First-principles data

orthorhombic Nb₅V₅Cr₂ (No. 47), m/n superlattice, m = 1, n = 1 | DFT-r2SCAN | near-Fermi-level density of states (DOS, window half-width ≈ 0.4 eV): 1.254 states/eV per atom
trigonal LaZrCo₂Si₂ (No. 164) | DFT-r2SCAN | near-Fermi-level density of states (DOS, window half-width ≈ 0.4 eV): 0.751 states/eV per atom
Mo6AlPt (P-4m2), 2 + 2 superlattice | v2-sregTM | near-Fermi-level density of states (DOS, window half-width ≈ 0.4 eV): 0.778 states/eV per atom
monoclinic AuAl (No. 11) | r2SCAN-L | near-Fermi-level density of states (DOS, window half-width ≈ 0.4 eV): 0.232 states/eV per atom
rhombohedral Nb₄C₃ (No. 166) | SOGGA | near-Fermi-level density of states (DOS, window half-width ≈ 0.4 eV): 0.352 states/eV per atom
V2Cr2GaSnC2 (P-3m1), 2 + 2 superlattice | MS-B86bl | near-Fermi-level density of states (DOS, window half-width ≈ 0.4 eV): 0.608 states/eV per atom | spin polarization around the Fermi energy: 2.64 % | highest spin moment of any atom: 2.170 μ_B
NbAlCo4 (Pmma), 2 + 2 superlattice | MS1 | near-Fermi-level density of states (DOS, window half-width ≈ 0.4 eV): 0.518 states/eV per atom | spin polarization around the Fermi energy: 12.53 % | highest spin moment of any atom: 1.059 μ_B
RbEuO2 (R-3m) | PBEsol+SOC | near-Fermi-level density of states (DOS, window half-width ≈ 0.4 eV): 0.998 states/eV per atom | highest spin moment of any atom: 5.999 μ_B | largest orbital moment magnitude on any atom: 1.118 μ_B
PdPtB (Pmn21), 1 + 1 superlattice | DFT-PBEsol | near-Fermi-level density of states (DOS, window half-width ≈ 0.4 eV): 0.272 states/eV per atom | arithmetic mean of the Voigt and Reuss shear moduli: 47.42 GPa | Young's modulus E in the Hill approximation: 132.7 GPa | highest Γ-point phonon frequency of the simulation cell: 609.3 1/cm | isotropic Poisson ratio (VRH): 0.400 | longitudinal wave velocity of the polycrystalline aggregate: 4.561 km s⁻¹
orthorhombic MgIrRuCoC (No. 47), m/n superlattice, m = 3, n = 3 | DFT-r2SCAN | near-Fermi-level density of states (DOS, window half-width ≈ 0.4 eV): 0.659 states/eV per atom
Hf6SnGeN2 (C2/m), 2 + 2 superlattice | DFT-PBEsol | near-Fermi-level density of states (DOS, window half-width ≈ 0.4 eV): 0.428 states/eV per atom
AlB2-type NbB2 (P6/mmm) | HSEsol | near-Fermi-level density of states (DOS, window half-width ≈ 0.4 eV): 0.286 states/eV per atom
hexagonal TiSe (No. 187) | WC | near-Fermi-level density of states (DOS, window half-width ≈ 0.4 eV): 0.415 states/eV per atom
β-Ti₃Au (No. 223) | DFT-r2SCAN | near-Fermi-level density of states (DOS, window half-width ≈ 0.4 eV): 0.994 states/eV per atom
orthorhombic Zr₂CoNiGe₂ (No. 26), m/n superlattice, m = 1, n = 1 | DFT-HSE06 | near-Fermi-level density of states (DOS, window half-width ≈ 0.4 eV): 0.407 states/eV per atom
B19 NbPt | DFT (LDA) | near-Fermi-level density of states (DOS, window half-width ≈ 0.4 eV): 0.833 states/eV per atom
tetragonal ordered Mo₀.₅W₀.₅FePt₂ (No. 123), m/n superlattice, m = 1, n = 1 | AM05 | near-Fermi-level density of states (DOS, window half-width ≈ 0.4 eV): 0.715 states/eV per atom | spin polarization around the Fermi energy: -29.03 % | highest spin moment of any atom: 2.904 μ_B
monoclinic Y₂Hf₄C₃N₃ (No. 10), m/n superlattice, m = 1, n = 1 | DFT-r2SCAN | near-Fermi-level density of states (DOS, window half-width ≈ 0.4 eV): 0.149 states/eV per atom
Mg2NiAl (P63/mmc) | DFT-HSE06 | near-Fermi-level density of states (DOS, window half-width ≈ 0.4 eV): 0.286 states/eV per atom
hexagonal ordered V₂In₀.₅Ga₀.₅C (No. 187), m/n superlattice, m = 3, n = 3 | DFT-PBEsol | near-Fermi-level density of states (DOS, window half-width ≈ 0.4 eV): 0.605 states/eV per atom
rhombohedral Cu₃C (No. 167) | DFT-r2SCAN | near-Fermi-level density of states (DOS, window half-width ≈ 0.4 eV): 0.480 states/eV per atom
monoclinic ordered YSn₀.₅Ge₀.₅ (No. 12), m/n superlattice, m = 4, n = 4 | DFT-r2SCAN | near-Fermi-level density of states (DOS, window half-width ≈ 0.4 eV): 0.487 states/eV per atom
trigonal Zr₂CuAsP (No. 156), m/n superlattice, m = 2, n = 2 | DFT-HSE06 (remark: doubtful: the average over energy may be far from the value at the Fermi level itself, and can even change the other way) | near-Fermi-level density of states (DOS, window half-width ≈ 0.4 eV): 0.359 states/eV per atom
cubic Ti₆SnPb (No. 200), m/n superlattice, m = 1, n = 1 | r2SCAN+rVV10 | near-Fermi-level density of states (DOS, window half-width ≈ 0.4 eV): 1.409 states/eV per atom